Crystal	Symmetry	Case	Functional	Result
rhombohedral Ga3Al2P2Sb3	No. 160	-	PET-OMat-S (machine-learned potential)	lowest optical phonon at the zone centre (negative if imaginary) 34.41 cm⁻¹
tetragonal AuCuIn4	No. 123	-	hybrid DFT (HSE06)	calculated band gap 0.00 eV
trigonal Ga5AlPN5	No. 156	-	PET-OMat-S (machine-learned potential)	energy of formation -0.52 eV/atom
chalcopyrite ZnSnP2	I-42d	+1.6% uniaxial strain along [001]	DFT (PBEsol)	volume 22.4 Å³/atom